Ge [Fd-3m], Si on Ge's site at the Lomer edge dislocation, Burgers vector 1/2⟨110⟩, line along ⟨110⟩, glide plane (001), core structure: 5/7 ring, one defect per 16.1 Å of line by HSE06 on r²SCAN geometries (remark: the same calculation in r2SCAN missed its lab check in Si; an electronic state is unsure; the crystal between the cell's cores is strongly sheared) => defect–dislocation binding energy for q = 0, positive for attraction 0.17 eV
MgZnO2 (Pmc21) with Si on 3.12% of the Zn sites (6.6×10²⁰ cm⁻³), ordered alloy, periodic array of neutral dopants, at the undoped r2SCAN lattice, no spin-orbit coupling by LAK on r²SCAN geometries (remark: not checked against measurements) => band velocity at the Fermi surface normalized to the undoped band's (corrected for the dopant array's band folding) 1, unfolded spectral weight at the Fermi level 95 %, Si contribution to the band at the Fermi level 0.5 %, contribution of the replaced host atom to the band at the Fermi surface before doping 1.0 %
hydroxyl-terminated hexagonal La2O3(0001) with a surface OH density of 10.0 nm⁻², C atom (bonded to 2 O and C, and to O of the surface) of intact adsorbed acetic acid, at a coverage of 0.83/nm² by r²SCAN ΔSCF on r²SCAN+rVV10 geometries (remark: not checked against measurements; one of several forms of this termination; the surface is metastable, as it has a lower form; at best metastable, as a reacted form is lower; a bond of the surface opens) => ΔBE_initial-state(C 1s) vs. C bonded to 2 O and C in AcOH(g) -0.74 eV
C [Fd-3m], Be on C's site next to Mg on C's site, charge -1, spin 1/2, about Cs symmetry, nucleus: C with 4 C at 1.50 to 1.55 Å, 1.5 Å from the atom with the most spin, mean of 2 alike by DD-PBE0 on HSE06 geometries => A_iso(¹³C) -11.5 MHz, axial component b of the carbon-13 hyperfine tensor (A∥ = a + 2b) 2.11 MHz, net spin within the atom's Voronoi cell 0.006 electrons
ordered Hf0.5Zr0.5O2 [Pc, no. 7], Ta_Hf–H_i complex, polar orthorhombic phase, Hf and Zr in alternate (001) planes, charge +1, spin 1/2, about C1 symmetry, nucleus: H with 1 O at 0.98 Å, 1 Zr at 2.42 Å and 1 Hf at 2.44 Å, part of the defect, 2.74 Å from the atom with the most spin by HSE06 (remark: this charge is never the stable one) => ¹H isotropic hyperfine coupling constant 2.42 MHz, electron–nuclear dipolar coupling A_dip of ¹H (A∥ = A_iso + 2A_dip) 4.78 MHz, net spin within the atom's Voronoi cell 0.021 electrons, atomic s spin population ρs (PAW sphere) 0.001 electrons
initially clean ZrN(100) after adsorption of 4.8 Br atoms per nm², reaction 1/2 Br2(g) → Br(surface), simulation cell with a 0.84 nm² cross-section parallel to the surface by rev-vdW-DF2//r²SCAN+rVV10 (remark: not checked against measurements) => mean energy change of the reaction on going from zero to this coverage -2.60 eV, average reaction energy from 2.4 per nm² to this coverage -2.47 eV
amorphous Ga-Zn mixed oxide with a molar Ga-to-Zn ratio of 1:2, O atom (bonded to 1 Ga and 2 Zn; 3.36 Å from the defect) at interstitial H (charge -1; as H on metal; nearest metals Zn at 1.7 Å, Ga at 1.7 Å, Zn at 2.7 Å, Zn at 3.0 Å and Zn at 3.1 Å) by r²SCAN (remark: not checked against measurements; a learned potential made the glass; usually not the lowest form at this charge; without the cell's charged background, about 0.2 eV higher per unit of positive charge; with the core hole its sign may differ) => initial-state O 1s core-level binding energy shift relative to the O average in the defect-free film -0.42 eV, initial-state contribution to the O 1s binding energy shift, referenced to the same atom with no defect present 0.07 eV
monoclinic HfO2 [P21/c], Sn on Hf's site next to Ta on Hf's site, charge 0, spin 1/2, about C1 symmetry, nucleus: O with 3 Hf at 2.10 to 2.21 Å and 1 Sn at 2.36 Å, 2.36 Å from the atom with the most spin by PBEsol on HSE06 geometries (remark: this charge is never the stable one) => isotropic hyperfine parameter a for ¹⁷O -53.5 MHz, ¹⁷O anisotropic HFCC A_aniso (A∥ = A_iso + 2A_aniso) -6.55 MHz, e²qQ/h for ¹⁷O -1.56 MHz, net spin within the atom's Voronoi cell 0.059 electrons
Ni_ad on free-standing 1L 2H-WSe2 at ε_biax = −2% by HSE06 (remark: not checked against measurements) => binding energy of the free neutral atom to the sheet (positive if bound) 1.23 eV
alpha-aluminum(III) oxide [R-3c, no. 167], W_Al, total spin moment of 2 μB in the -1 charge state and 1 μB in the -2 charge state by DD-r²SCAN + one-dimensional multiphonon theory with HSE06 coupling (remark: one charge is never the lowest (negative U); a lower state was found; such values missed their lab check badly, and real capture can be far faster) => direct non-radiative multiphonon capture cross-section for electrons at 300 K, defect initially in charge state -1 1.2e-17 cm²
loss of one H atom from adsorbed RuH(PF3)2 to the Al/Ru-terminated RuAl(110) surface, leaving Ru(PF3)2* and H* by harmonic transition-state theory on optB88-vdW//rev-vdW-DF2 (remark: the same calculation in rev-vdW-DF2 missed its lab check on barriers; a pose with a barely broken bond is lower; the saddle has no imaginary mode on a rigid slab) => lg(k_rev/s⁻¹) at 300 °C, site-normalised, unit coverages 9.8
pristine Al-O bond near the interface of non-crystalline Al2O3 on SnO(001), 1.5 Å into the amorphous Al2O3 from interface 1, total charge 0, reaction: Al-O + H2 → Al-H + H-O by r²SCAN+rVV10 + harmonic transition-state theory (remark: one path at one site in one model; only H's modes are counted, with one too many at the saddle; no tunnelling; not checked against measurements) => hydrogen-to-deuterium isotope effect on the forward reaction rate at 125 °C 1.5, hydrogen-to-deuterium isotope effect on the forward reaction rate at 400 °C 1.4, KIE (kH/kD) of the reverse reaction at 125 °C 2.7, KIE (kH/kD) of the reverse reaction at 400 °C 1.6